When Bi substituting for La in KLaS2 (R-3m) (1 in 7) is calculated with PBEsol, the substitution energy is 4.4 eV.
We ran r2SCAN on Zr4FeNiAs2 (Pm) and found that its density of states within about 0.4 eV of the Fermi level is 0.721 states/eV per atom.